[r2SCAN+rVV10, without spin-orbit coupling, over all directions] Ag2SnF6 in #162: effective mass of electrons = 0.48 m_0
[r2SCAN meta-GGA] ThCoNiH2 in #194: volume = 11.7 Å3/atom
[HSE06 hybrid DFT] AgMg2AlS4 in #121: calculated energy band gap = 3.59 eV
[r2SCAN meta-GGA] Rh2CuAuZn2Ge in #107: net spin moment = 0.00 μB per atom